## Ag12InAl11Se12S12 [P1]
r2SCANh results
energy of formation: -0.84 eV/atom

## HfZr2N3 [P-3m1]
r2SCAN meta-GGA results
net moment: 0.00 μB/atom

## scandium tantalum carbide Sc2TaC3 [Immm, No. 71]
r2SCAN meta-GGA results
net moment: 0.00 μB/atom

## Nb4Ru [R-3m]
r2SCAN meta-GGA results
shear modulus: 75 GPa
Young's modulus: 201 GPa